Computed values

[r²SCAN+D3(BJ)-ATM] ScAsO3 (R3m): volume = 14.4 Å³/atom
[revTPSS] Pd3Te2 (R32): volume = 20.8 Å³/atom
[DFT-PBEsol] MgCdHg3Se5 (R3m): single-crystal elastic constant C44 = 12.39 GPa, ν (Hill average) = 0.370, vL (polycrystal) = 3.223 km s⁻¹, shear sound speed (polycrystalline) = 1.465 km s⁻¹, Debye temperature ΘD from the average sound velocity = 161.6 K
[PET-MAD-S 1.6 (machine-learned potential)] orthorhombic TaMoGe2Si2 (No. 38): bulk elastic modulus = 162 GPa
[DFT-HSE06] HgMg3Te4 (Amm2): computed minimum direct band gap = 1.716 eV
[DFT-r2SCAN] trigonal Ta4CN (No. 164): volume = 13.6 Å³/atom
[PBEsol+SOC] L12 TaRh3: near-Fermi-level density of states (DOS, window half-width ≈ 0.2 eV) = 0.518 states/eV per atom, average electron speed at the Fermi level = 5.326 10⁵ m/s
[DFT-HSE06] Ta7Mo (Cmmm), -0.8% biaxial strain in the (010) plane: near-Fermi-level density of states (DOS, window half-width ≈ 0.2 eV) = 0.965 states/eV per atom, energy difference ΔE with respect to the unstrained lattice = 1.718 meV per atom, mean in-plane stress σ∥ (positive = tensile) = -2.281 GPa
[PET-OMAD-S (machine-learned potential)] orthorhombic HfRhPt (No. 44): softest optical mode frequency at q = 0 (negative if unstable) = 100.0 cm-1
[DFT-HSE06] tetragonal CaPtAu2 (No. 123): softest optical mode frequency at q = 0 (negative if unstable) = 93.86 cm-1
[optB88-vdW] orthorhombic ZrIrCu (No. 63), at a pressure of 20 GPa: volume = 15.2 Å³/atom
[r²SCAN+rVV10] rhombohedral CaAgSeCl (No. 166): ΔEf = -1.65 eV atom⁻¹